Calculated properties

RuIr3Si8 (space group Cmmm) | PET-OMat-S (machine-learned potential) (remark: without LO-TO splitting) | highest optical phonon frequency at Γ 366 cm-1
Ge3Si (space group P3m1), +4.5% shear strain between [0001] and [11-20] | PET-OMat-S (machine-learned potential) (remark: without LO-TO splitting) | highest optical phonon frequency at Γ 382 cm-1